First-principles data

Calculations on a film of LaPt2 on CdTe (110) with r²SCAN yield an energy per unit interface area of -0.09 J/m².

With r2SCAN+rVV10 with HSE06 band edges, we obtain for the Ta2N (10-10)/AlN (11-20) contact (remark: this method failed a lab check: a barrier's change between two metals on one substrate) a barrier height Φ_Bn of 2.92 eV and a barrier height Φ_Bp of 2.73 eV.

Calculations on the CrB4 (101)/KLaO2 (10-14) contact with r2SCAN+rVV10 with HSE06 band edges (remark: this method failed a lab check: a barrier's change between two metals on one substrate) yield a barrier height Φ_Bn of 2.37 eV and a barrier height Φ_Bp of 2.76 eV.

With r2SCAN+rVV10 with dielectric-dependent hybrid r2SCAN band edges, we obtain for a film of CuBr (110) on ZnSnP2 (110) (remark: not checked against measurements) a barrier height for holes going from the film to the substrate of -0.47 eV and a barrier height for electrons going from the substrate to the film of 0.43 eV.

Calculations on the interface between Au (111) and YVO4 (110) (zircon type) with r2SCAN+rVV10 yield a metal–substrate distance of 2.52 Å.

With r2SCAN+rVV10 with HSE06 band edges, we obtain for 1L WSSe (Se side down) contacted by TiS2 (remark: this method failed a lab check: a barrier's change between two contacts, against spectra) a barrier height Φ_Bn of 1.968 eV and a barrier height Φ_Bp of -0.038 eV.

With dielectric-dependent PBE0, we obtain for GaN with an Y0.6Ti0.4O1.7 overlayer (remark: a learned potential made the glass) a calculated insulator band gap of 5.469 eV.

Calculations on Sn-for-Ge/Si substitution at the PtSi(110)/Si0.5Ge0.5(111) heterointerface (impurity sheet density 1.25×10¹⁴ cm⁻²) with HSE (remark: the Fermi level reaches a band edge; an idealized interface; the same calculation in r2SCAN failed its lab check) yield an electron Schottky barrier height of 0.98 eV and a Φ_Bp of -0.06 eV.

With r2SCAN with HSE06 band edges, we obtain for VSi2 on 3C-SiC(110) (remark: this method failed its lab check) a barrier height Φ_Bn of 0.61 eV and a barrier height Φ_Bp of 1.61 eV.

Calculations on 1L ZrS2 contacted by ZrSiSe with r2SCAN+rVV10 with HSE06 band edges (remark: this method failed a lab check: a barrier's change between two contacts, against spectra) yield a barrier height Φ_Bn of 0.276 eV and a barrier height Φ_Bp of 1.711 eV.

Calculations on the Ni3B (010)/MgAl2Se4 (0001) contact with r2SCAN+rVV10 with HSE06 band edges (remark: this method failed a lab check: a barrier's change between two metals on one substrate) yield a barrier height Φ_Bn of 0.34 eV and a barrier height Φ_Bp of 1.62 eV.

Calculations on a film of CdGeAs2 (100) on CdSnP2 (100), fit 3 with r2SCAN+rVV10 with HSE06 band edges (remark: not checked against measurements) yield a barrier height for holes going from the film to the substrate of 0.44 eV and a barrier height for electrons going from the substrate to the film of -0.30 eV.

With r2SCAN+rVV10, we obtain for WSeS/PtSTe bilayer an interfacial binding energy (E_b) of 16.15 meV/Å², a d_int of 3.588 Å and an interface dipole Δ of 0.115 eV.

Calculations on Ir2P (110) deposited on Nb2Se (100) with r2SCAN+rVV10 yield an ideal work of separation of 2.66 J/m², a shortest nearest-neighbor distance across the interface of 2.47 Å and a CPD of 1.14 eV.

Calculations on LaSi on Si(001), with segregated Au with r²SCAN yield an energy per unit interface area of 0.37 J/m².

With r²SCAN, we obtain for a film of TaSi2 on Si (100), with Ca segregated at the interface an energy per unit interface area of 1.36 J/m².

Calculations on a film of Ta2Co on GaAs (100) with r2SCAN with HSE06 band edges (remark: this method failed its lab check) yield a barrier height Φ_Bn of 0.70 eV and a barrier height Φ_Bp of 0.53 eV.

Calculations on In0.6875Al0.3125As/AlAs0.5Sb0.5 on InP(110) with HSE06+SOC yield a barrier height for electrons going from the first layer to the second layer of 0.573 eV, a barrier height for holes going from the first layer to the second layer of -0.077 eV, a calculated energy gap of the first layer of 1.024 eV and a calculated energy gap of the second layer of 1.520 eV.

With r²SCAN, we obtain for CoTi on amorphous HfO2 (remark: a learned potential made the glass; this method failed a lab check: effective work function on HfO₂) an EWF of 3.682 eV.

With r2SCAN+rVV10, we obtain for Ge2ON2 (010) deposited on TeO3 (10-11) an ideal work of separation of 2.56 J/m², a shortest nearest-neighbor distance across the interface of 1.41 Å and an interface dipole Δ of -0.81 eV.

With HSE, we obtain for PdSi(001)/Si(111) interface with As substituted for Si (impurity sheet density 1.3×10¹⁴ cm⁻²) (remark: an idealized interface; the same calculation in r2SCAN failed its lab check) an electron Schottky barrier height of 0.76 eV and a Φ_Bp of 0.39 eV.

With r2SCAN+rVV10 with HSE06 band edges, we obtain for the interface between CuPd (110) and HfO2 (111) (baddeleyite structure) a barrier height Φ_Bn of 2.23 eV.

With r2SCAN+rVV10 with HSE06 band edges, we obtain for MoSi2N4/W0.25Mo0.75Te2 bilayer (remark: this method failed a lab check: barrier for holes) a barrier height for holes going from the bottom layer to the top layer of 1.040 eV.

With r²SCAN, we obtain for Ru3Al on amorphous Al2O3 (remark: a learned potential made the glass) a Φ_m of the separated electrode of 4.410 eV and an unrelaxed interfacial separation energy per unit area of 1.834 J/m².

Calculations on the ScPt3 (100)/SrGa4O7 (110) contact with r2SCAN+rVV10 with HSE06 band edges (remark: this method failed a lab check: a barrier's change between two metals on one substrate) yield a barrier height Φ_Bn of 0.89 eV and a barrier height Φ_Bp of 3.49 eV.

With HSE, we obtain for Ti5Si3(10-11)/Si(001) interface with Te substituted for Si (impurity sheet density 1.69×10¹⁴ cm⁻²) (remark: a lone dopant may differ; an idealized interface; the same calculation in r2SCAN failed its lab check) an electron Schottky barrier height of 0.26 eV and a Φ_Bp of 0.89 eV.

With r²SCAN, we obtain for Ga-for-Ge/Si substitution at the PtSi(110)/Si0.5Ge0.5(111) heterointerface (impurity sheet density 1.25×10¹⁴ cm⁻²) (remark: an idealized interface; this method failed its lab check) an impurity energy on the Si sublattice in the fourth atomic plane of PtSi, referenced to the principal interfacial site of 0.00 eV and an energy for Si-site substitution in the PtSi interior with respect to the main interfacial site of -0.09 eV.

With r2SCAN+rVV10, we obtain for Ca2Ge (100) deposited on ScVO4 (110) an ideal work of separation of 1.33 J/m², a shortest nearest-neighbor distance across the interface of 2.23 Å and an interface dipole Δ of -2.58 eV.

With r2SCAN+rVV10, we obtain for Hf3Te2 (001) deposited on ZrSi2 (010) an ideal work of separation of 1.84 J/m², a shortest nearest-neighbor distance across the interface of 2.95 Å and a CPD of 0.79 eV.

With r2SCAN with HSE06 band edges, we obtain for Fe on F-terminated diamond(111) (remark: this method failed its lab check) a barrier height Φ_Bn of 0.25 eV and a barrier height Φ_Bp of 5.04 eV.

With r2SCAN+rVV10 with HSE06 band edges, we obtain for a film of HfSiO4 (110) on MnF2 (101) a barrier height for holes going from the film to the substrate of -0.86 eV and a barrier height for electrons going from the substrate to the film of 1.61 eV.

Calculations on 1L SnS2 contacted by Ti3C2Cl2 with r2SCAN+rVV10 yield an unrelaxed separation energy per unit area of 0.233 J/m², an interlayer spacing at the contact of 3.362 Å, a contact work function of 4.504 eV and a vacuum-level shift ΔE_vac upon sheet adsorption of 0.697 eV.